DFT results

Y–O bond cleavage in Y(OH)F(H2O)-OY(OH)2(H2O) (a cluster model of Y2O3) by H2O2 in aqueous solution with the reagent's O–O bond left intact, 3 further explicit waters, etchant at 1 mol/L, a path on which the metal first binds the new group by PBE0-D3(BJ)/SMD//B3LYP-D4 (remark: this method missed its lab check; includes the metal's uptake of water; the metal may hold too few waters; forms with a further bridge, which can be much lower, were left out) => Gibbs energy of the reactant complex relative to the separated reactants (25 °C) -53.5 kJ/mol, Gibbs energy of the first transition state relative to the separated reactants (Y-O forms and H transfer, 25 °C) -35.2 kJ/mol, Gibbs energy of the intermediate relative to the separated reactants (with the bond whole and a new group other than water on the metal, 25 °C) -70.1 kJ/mol, Gibbs energy of the second transition state relative to the separated reactants (Y-O breaks, 25 °C) -41.2 kJ/mol, Gibbs energy of the product complex relative to the separated reactants (25 °C) -51.4 kJ/mol
the gas-phase dissociative ionization e⁻ + CH2ClCH2Cl → CH2ClCH2⁺ (rearranged) + Cl + 2 e⁻, parent molecule: 1,2-dichloroethane by B2GP-PLYP-D3(BJ)//ωB97X-D3(BJ) (remark: this method's mean absolute error is over its lab check's limit) => thermochemical threshold energy at 0 K 11.08 eV